Computed values

Ti2CoPtSi2 (R3m) | DFT-PBEsol | bulk modulus B_0: 163 GPa
tetragonal TaTi₂Mo₃ (I4/mmm) | DFT-PBEsol | bulk modulus B_0: 203 GPa
cubic LiHfPtGa (F4̄3m) | MACE-MPA-0 (machine-learned potential) | bulk modulus B_0: 166 GPa
ZrNi4Zn2Ge (P4/mmm) | DFT-HSE06 | bulk modulus B_0: 157 GPa
Ti2W2CoAl7 (Imm2) | SevenNet-l3i5 (machine-learned potential) | bulk modulus B_0: 149 GPa
orthorhombic Ba₃PbO₄ (Cmmm) | DFT (LDA) | bulk modulus B_0: 91 GPa
Sn3SeTe2 (P-3m1) | r²SCAN+rVV10 (remark: doubtful: differences from other cells or methods may come from unequal k-meshes, smearings or other settings) | bulk modulus B_0: 49 GPa
EuMg5 (P6/mmm) | HSE12s | bulk modulus B_0: 30 GPa